r²SCAN predicts that Cd₃Zn₃SSe₅ (Cm) has a formation energy of -0.79 eV per atom. GGA-PBEsol gives CsLaZnF₆ (P312) a bulk modulus of 25 GPa.